DFT results

[mBEEF] PbCd5Sn4Se2Te8 (Amm2, No. 38) (remark: doubtful: it includes the strain energy of another functional's geometry): energy of mixing from Sn2Pb3SeTe4 and Sn2Cd3SeTe4 in the I4/mmm structure = 4.549 meV/atom
[r2SCAN] Pb2CdSn2SeTe4 (Amm2, No. 38) (remark: doubtful: the cell and its end members may not have kept one structure): energy of mixing from Sn2Pb3SeTe4 and Sn2Cd3SeTe4 in the I4/mmm structure = 3.522 meV/atom